formula & space group & case & method & result \\
\hline
ordered Cd$_{0.4}$Zn$_{0.6}$S & Cm & - & HISS & computed smallest direct gap 3.140 eV \\
La$_{2}$AuZnSi$_{2}$(11$\bar{2}$0) surface & P$\bar{6}$m2 & 8.5 Å film & HSEsol & computed VBM–CBM gap 0.00 eV \\
Hf$_{2}$Zr$_{7}$ & P$\bar{6}$2m & titanium-for-zirconium substitution (Ti$_{\mathrm{Zr}}$) (11-fold site), 1 in 21 & r2SCAN & unit-cell parameter a 8.705 Å; c lattice constant 3.142 Å; average nearest-neighbor distance at the 11-coordinate dopant site 3.105 Å; volumetric strain based on volume per atom -0.840 % \\
tetragonal SrGaAlSe₄ & P4/nbm & (100) surface, film thickness 15.3 Å & HSE06 & computed smallest direct gap 3.084 eV \\
WMoGeSi$_{3}$ & Cmcm & gallium-for-germanium substitution (Ga$_{\mathrm{Ge}}$), 25% Ga & HSE06 & DOS near E$_{F}$ (about ±0.4 eV) 0.174 states/eV per atom \\
Cu$_{2}$NiSn & P4/nmm & - & HISS & computed VBM–CBM gap 0.00 eV \\
ScRh$_{2}$Ni & P4/mmm & iridium-for-rhodium substitution (Ir$_{\mathrm{Rh}}$), 1 in 16 & HSE06 & DOS near E$_{F}$ (about ±0.4 eV) 0.701 states/eV per atom \\
La$_{2}$Pd$_{4}$InAl(10$\bar{1}$0) surface & P$\bar{3}$m1 & 11.7 Å film & r2SCAN & computed VBM–CBM gap 0.00 eV \\